We ran HISS on an O vacancy with 2 La in place of Hf and Zr beside it near the interface of orthorhombic Hf0.5Zr0.5O2(100) on amorphous SiO2 (0.3 Å into the orthorhombic Hf0.5Zr0.5O2 from interface 1) (remark: one site in one model; shallow levels aren't counted) and found that its stable charge with the Fermi level at the VBM of orthorhombic Hf0.5Zr0.5O2 is 0.00 e and its stable charge with the Fermi level at the CBM of orthorhombic Hf0.5Zr0.5O2 is -2 e.